Computed values

crystal	symmetry	functional	excess of the least direct gap over the band gap by DD-r2SCANH [eV]
MgNbO3F	Pc	DD-r2SCANH with spin-orbit coupling	0.13
RbSrBi	Pnma	DD-r2SCANH with spin-orbit coupling	0.00
elpasolite Rb₂KCoF₆	-	DD-r2SCANH with spin-orbit coupling	0.00
ZrNCl	P2₁3	DD-r2SCANH with spin-orbit coupling	0.40
AuI	P4₂/ncm	DD-r2SCANH with spin-orbit coupling	0.48
MgSnF₆	R3̄	DD-r2SCANH with spin-orbit coupling	0.03
Pb₂GaSbO₆	Fm3̄m	DD-r2SCANH with spin-orbit coupling	0.36
raspite (PbWO4)	P21/c	DD-r2SCANH with spin-orbit coupling	0.03